DFT results

1. monoclinic HfO2 [P2_1/c], Se(O), charge -1, spin 1/2, on the O site with 3 Hf at a mean 2.08 Å, about C1 symmetry, nucleus: O with 3 Hf at 2.03 to 2.18 Å, 2.18 Å from the atom with the most spin: PBEsol on HSE06 geometries ¹⁷O isotropic hyperfine coupling constant -1.98 MHz, ¹⁷O anisotropic HFCC A_aniso (A∥ = A_iso + 2A_aniso) -1.77 MHz, e²qQ/h for ¹⁷O 1.39 MHz, atomic spin population (Voronoi partitioning) 0.045 electrons